When monoclinic Ta$_2$NbVO$_{10}$ [Pm] is calculated with DFT-LDA, the formation energy is -2.97 eV/atom. We ran SCAN on trigonal Li$_2$RhGaO$_4$ [P$\bar{3}$m1] and found that its formation energy is -1.68 eV/atom. When GdCo2Ga3 [Cmcm] is calculated with PBE+U, the formation energy is -0.44 eV/atom. When InGa2Al2Sb5 [Cm] is calculated with PET-MAD-S 1.6+D3(BJ) (machine-learned potential), the formation energy is -0.21 eV/atom.